[HSE06 (partly with r2SCAN force constants) + T-matrix and Boltzmann transport] beta-SiC, B at the C position, 1E20 defects/cc, defect charge -1, free-carrier scattering off (remark: the same calculation in r2SCAN missed its lab check on dopants that give free carriers; the defect's scattering is probably a little low; the change in the bonds probably reaches beyond the atoms calculated): reduction of the lattice thermal conductivity at 300 K = 11 %, added thermal resistivity at 300 K = 0.23 m K/kW